First-principles data

- free-standing Hf0.5Zr0.5O2 slab (parent phase: monoclinic P21/c, orientation: (010), cation layers: 6), Hf and Zr in alternate planes, with 1 HF taken up on each face per 27 Å² cell: HSE06 on r2SCAN+rVV10 geometries (remark: not checked against measurements) surface energy per unit area (mean of both faces, relative to the crystal and free HF at 0 K) 0.31 J/m2, relative energy ΔE taking the bulk m-phase (P21/c) and isolated HF at 0 K as zero 85.7 meV per cation, adsorption energy per HF relative to the bare film (negative if favorable) -1.732 eV
- interstitial O in a Ti3AlC(001)/m-HfO2(001)/Ti3AlC(001) stack, 2.1 Å from the electrode's outer plane at interface 2, 7.5×10¹³ per cm²: hybrid DFT (HSE06) (remark: one site in one model; run without spin) Bader electron transfer from the defect to the electrode -0.49, Bader charge of the O atom -1.40 e
- an isolated pair of neutral Br and In atoms, lowest electronic state found, relative to the separate atoms: scalar-relativistic Hartree-Fock (remark: not checked against measurements) interatomic potential at 0.3 Å 10277.7 eV, interatomic potential at 0.35 Å 6970.4 eV, interatomic potential at 0.4 Å 4943.8 eV, interatomic potential at 0.45 Å 3478.4 eV, interatomic potential at 0.5 Å 2506.8 eV, interatomic potential at 0.6 Å 1416.5 eV
- B4C (space group Cm), interstitial Cu: hybrid DFT (HSE06) (remark: a lower state may be missing; less sure for a partly filled d or f shell; the host's gap may be too narrow; this method missed its lab check) (1+/1-) level relative to the valence band maximum 2.97 eV, (1+/1-) level's depth below the conduction band minimum 0.83 eV
- Heusler SnNi2Sc, r2SCAN structure: PBEsol + Boltzmann transport with a constant relaxation time (remark: the same calculation in r2SCAN missed its lab check on Hall coefficients for a constant mean free path) normal Hall coefficient at 295 K (low field, negative for n-type conduction) 3.01 ×10⁻¹⁰ m³/C
- amorphous 1:3:6 indium-gallium-zinc oxide, O atom (bonded to 1 In and 3 Zn; 3.13 Å from the defect) at an O vacancy holding one H (charge -1; as H on metal; the missing O was bonded to 1 Ga and 3 Zn; nearest metals Ga at 1.8 Å, Zn at 1.9 Å, Zn at 2.2 Å, Zn at 2.6 Å and Zn at 3.3 Å): DFT (r2SCAN) (remark: such values missed their lab check; a learned potential made the glass; metals trap two of the electrons, and in HSE06 such forms are almost never as stable as charge +1) ¹⁷O quadrupole coupling constant (C_Q) -2.27 MHz, asymmetry parameter η of the electric field gradient tensor 0.88
- pair of neutral Ar and La atoms in vacuum, lowest electronic state found, spin-unrestricted: scalar-relativistic PBE0 (remark: unlike r2SCAN's) number of excess majority-spin electrons at a distance of 0.3 Å 3, number of excess majority-spin electrons at a distance of 0.35 Å 3, number of excess majority-spin electrons at a distance of 1.2 Å 3, number of excess majority-spin electrons at a distance of 3 Å 1, number of excess majority-spin electrons at a distance of 3.25 Å 1, number of excess majority-spin electrons at a distance of 3.5 Å 1
- the aqueous cleavage of the B-O bond of B(OH)2-OSi(OH)3 (a cluster model of borosilicate glass) by acid hydrolysis with H3O⁺, 3 further explicit waters, etchant at 1 mol/L, associative path: ωB97M-V/SMD//B3LYP-D4 (remark: this method missed its lab check; in ωB97M-V/SMD it lies below a neighboring minimum, so is no barrier from that side; probably too high, as the hydronium must stay beside the bond) free energy of the hydrogen-transfer transition state TS2 with respect to the isolated reactants at 25 °C 61.5 kJ mol⁻¹
- gaseous Hf(OH), name: hydroxohafnium: ωB97X-D3(BJ) zero-point energy correction 0.320 eV
- La2MgNi2 (space group P4/mbm), r2SCAN structure: r2SCAN + Boltzmann transport with a constant relaxation time (remark: this method missed its lab check on Hall coefficients for a constant mean free path) ordinary Hall coefficient R_0 at 295 K in a weak field parallel to a (negative for electron-like carriers) -1.04 ×10⁻¹⁰ m³/C, ordinary weak-field Hall coefficient at 295 K with the field along the c axis (negative for electron-like carriers) -0.482 ×10⁻¹⁰ m³/C, orientationally averaged weak-field ordinary Hall coefficient at 295 K -0.852 ×10⁻¹⁰ m³/C
- amorphous Ga-Zn oxide (Ga:Zn = 1:1), Ga atom (neighbours O at 1.84, 1.87 and 1.98 Å; nearest metal Ga at 2.86 Å; 1.95 Å from the defect) with the most spin in its sphere at an O vacancy holding one H (charge 0; as H on metal; the missing O was bonded to 2 Ga and 1 Zn; nearest metals Ga at 1.6 Å, Ga at 2.0 Å, Zn at 2.2 Å, Ga at 3.3 Å and Ga at 3.5 Å): DFT (r2SCAN) (remark: a learned potential made the glass; it may ionize in a larger cell; this form is never the stable one in HSE06) s-orbital spin population in the atom's PAW sphere 0.183 electrons, p-projected spin density integrated over the atomic PAW sphere 0.115 electrons, d spin density integrated over the atom's PAW sphere 0.001 electrons
- reaction Rh(cod)* → Rh(cyclo[CH2CH2CHCHCH2CHCHCH])* + H* on Rh(111), cod: 1,5-cyclooctadiene: RPBE//rev-vdW-DF2 (remark: this method puts whole depositions too far uphill) Δ_rE for separately adsorbed species 0.20 eV
- bare (0001) face of alpha-phase Al2O3, reaction AlCl3(CO)* + 3 H* (on O) → Al vacancy holding 3 H + AlCl3(CO)(g) at a top Al atom (originally bonded to 3 O), 1.37 nm² cell: RPBE//r2SCAN+rVV10 (remark: not checked against measurements; a state may be metastable) desorption energy (E_des) of the etch product 1.82 eV
- pair of neutral Hf and Bi atoms in vacuum, lowest electronic state found, classical scattering by the repulsive part of the potential, by centre-of-mass energy: scalar-relativistic CCSD(T) (remark: not checked against measurements) diffusion cross section at 100 eV 6.08 Å²
- thallium monosulfide (space group R-3m, No. 166), r2SCAN structure: r2SCAN+SOC + Boltzmann transport with a constant relaxation time (remark: the same calculation in r2SCAN missed its lab check on Hall coefficients for a constant mean free path; without dispersion, so weakly bound layers or chains may lie too far apart; its Fermi surface is small, so slight doping could change this greatly; it has a gap, or nearly one, in some functional, so may be no metal; so anisotropic that a polycrystal's value can lie far from the mean) ordinary Hall coefficient R_0 at 295 K in a weak field parallel to a (negative for electron-like carriers) -358 ×10⁻¹⁰ m³/C, ordinary weak-field Hall coefficient at 295 K with the field along the c axis (negative for electron-like carriers) -505 ×10⁻¹⁰ m³/C, orientationally averaged weak-field ordinary Hall coefficient at 295 K -407 ×10⁻¹⁰ m³/C
- surface reaction Al(acac)Cl2(ads) → AlCl2(ads) + acac(ads) on Al3Sc(111) with Al/Sc termination, acac: acetylacetonate: harmonic transition-state theory on RPBE//rev-vdW-DF2 log₁₀ of the forward rate constant k_f (s⁻¹) at 200 °C 8.1, log₁₀ of the forward rate constant k_f (s⁻¹) at 300 °C 9.1, log₁₀ of the forward rate constant k_f (s⁻¹) at 400 °C 9.9, log10 of the site-normalized backward rate constant in s⁻¹ at unit coverages, 300 °C 7.2, log10 γ at 300 °C, γ = reaction probability per gas-surface collision -11.0
- p(2×2) asymmetric-dimer reconstruction of clean Ge(100), N atom (in N2, which has no bond to the surface; bonded to N; one of 2 alike) of reacted N2O (split into N2 (with no bond to the surface) and O (on Ge)), coverage 0.78 per nm²: r2SCAN on r2SCAN+rVV10 geometries (remark: other products may be lower) ground-state Bader charge of N -0.28 e
- layered hexagonal (held flat) AlN with Lu on 33.3% of the cation sites, clamped to the wurtzite phase's (0001) plane at +2% biaxial strain, one quasi-random Al32Lu16N48 cell: DFT-PBEsol (remark: not checked against measurements) ΔE vs. wurtzite film 168.1 meV per formula unit
- amorphous SiO2 with 4.1×10¹⁴ OH/cm², reaction O-H* + Si(nPr)Cl3 → O-Si(nPr)Cl2* + HCl (first ligand exchange), 1.45 nm² cell: rev-vdW-DF2//r2SCAN+rVV10 (remark: not checked against measurements; one patch of a glass that a learned potential made) adsorption energy before reaction, E(adsorbed) − E(separated) -0.73 eV, ΔE_rxn from the separated reactants to the separated products -0.32 eV, reaction energy ΔE, separated reactants → separated products, at the most favorable site found -0.65 eV, reaction energy to the adsorbed product state, referenced to the separated reactants, before desorption -0.61 eV, desorption energy E_des (gaseous product) 0.29 eV
- ordered AlSb0.5As0.5 (space group P-4m2, No. 115), interstitial magnesium atom, an ordered alloy: DD-RSH-CAM (remark: a lower state may be missing; a further charge may be stable; this method missed its lab check) most positive stable charge 2 e, lowest stable charge state 0.00 e
- slab of Si0.5Ge0.5(100)-(2×1) with each dimer atom capped by a single H and HF subsequently added at an areal density of 0.8 nm⁻², recoil ejection of GeH2 from the surface, kick along the outward normal to the group GeH2 as a whole, which has 1 Ge-Si and 1 Ge-Ge bonds to the surface and whose Ge lies 1.38 Å below the highest atom, 1.22 nm² cell at 0 K, one trajectory after a recoil of 5.391 eV: r2SCAN molecular dynamics change in GeH2 height from 0 to 494.8 fs 3.5 Å
- reaction TiCpCl2* + AlH(CH3)2Cl* → Ti(CH3)CpCl2* + AlH(CH3)Cl* on Al-terminated Al3Ti(110): rev-vdW-DF2 (remark: this method puts whole depositions too far uphill) Δ_rE for separately adsorbed species 0.58 eV
- rutile polymorph of TiO2, (100) film strained 50% of the way to the lattice of IrO2, space group Pnn2, the ideal rutile cell's axes: r2SCAN+rVV10 (remark: not checked against measurements; functionals give different space groups; undoped rutile TiO2 comes out much too soft) average polar shift of Ti in the a direction 0.000 Å, mean Ti polar displacement along the b axis 0.000 Å, c component of the average Ti polar displacement 0.113 Å
- CH3NH2 on Ir(111): detailed balance with unit sticking on r2SCAN+rVV10//rev-vdW-DF2 (remark: the same calculation in rev-vdW-DF2 missed its lab check on binding energies) log10 of the thermal desorption rate constant k_des in s⁻¹ at 200 °C -0.5, log10 of the thermal desorption rate constant k_des in s⁻¹ at 300 °C 2.5, log10 of the thermal desorption rate constant k_des in s⁻¹ at 400 °C 4.6